crystal & case & theory & remark & result \\
\hline
0.5 ML O(3-fold hollow)/Mo(110)-(2×1) & Si atom (in C2H8NSi; bonded to 2 H and N, and to O of the surface) of reacted SiH3(NMe2) (split into C2H8NSi (on Mo and O) and H (on Mo)), coverage 0.89 per nm² & r2SCAN ΔSCF on r2SCAN+rVV10 geometries & not checked against measurements; other products may be lower & core-level Si 2p3/2 binding-energy shift (relative to Si bonded to 3 H and N in gaseous SiH3(NMe2), after adding the adsorbate-free surface's work function) 0.20 eV; initial-state part of the Si 2p3/2 shift (relative to Si bonded to 3 H and N in gaseous SiH3(NMe2), after adding the adsorbate-free surface's work function) 2.32 eV; final-state (screening) part of the Si 2p3/2 shift (relative to Si bonded to 3 H and N in gaseous SiH3(NMe2), after adding the adsorbate-free surface's work function) -2.12 eV \\
Ru(0001), with a quarter layer of O in hcp hollows (2×2) & Si atom (in SiH; bonded to H, and to O and 2 Ru of the surface) of reacted SiH3 (split into SiH2 (on O and Ru) and H (on Ru)), coverage 0.99 per nm² & RPBE ΔSCF on r2SCAN+rVV10 geometries & not checked against measurements; other products may be lower & Si 2p3/2 chemical shift from silicon bonded to 4 H in the free SiH$_4$ molecule, vacuum-referenced by adding the adsorbate-free surface's work function -2.32 eV \\
pristine AlN(10$\bar{1}$0) & Si atom (in Cl3Si; bonded to 3 Cl, and to N of the surface) of reacted SiCl4 (split into Cl3Si (on Al and N) and Cl (on Al)), coverage 1.08 per nm² & PBEsol ΔSCF on r2SCAN+rVV10 geometries & not checked against measurements; other products may be lower & Si 2p3/2 binding energy shift relative to Si bonded to 4 Cl in gas-phase SiCl$_4$ -1.90 eV \\
TaN(100) (cubic, clean, distorted) & Si atom (bonded to 4 H, and to N of the surface) of intact adsorbed SiH4, coverage 0.65 per nm² & r2SCAN ΔSCF on r2SCAN+rVV10 geometries & not checked against measurements; the thin slab distorts; the surface is metastable, as it has a lower form; the slab is probably too thin, so it may be 0.4 eV off; at best metastable, as a reacted form is lower & Si 2p3/2 chemical shift from silicon bonded to 4 H in the free SiH$_4$ molecule, vacuum-referenced by adding the adsorbate-free surface's work function -2.26 eV; initial-state Si 2p3/2 binding energy shift (vs. Si bound to 4 H in gaseous SiH$_4$, work function of the adsorbate-free surface added) 1.16 eV; screening contribution to the Si 2p3/2 binding energy shift with respect to Si bound to 4 H in gaseous SiH$_4$, with the work function of the adsorbate-free surface added -3.42 eV \\